| crystal | space group | functional | largest atomic magnetic moment [Bohr magnetons] | magnetization [T] | absolute value of the spin polarization at EF [%] | FM stabilisation energy against the most favourable competing order [meV per magnetic atom] |
|---|---|---|---|---|---|---|
| Fe₆Rh₂N | I4/mmm | r2SCAN | 3.23 | 2.10 | 45 | 28 |
| YTiGe | P4/nmm | PBE | 0.36 | 0.04 | 25 | 5 |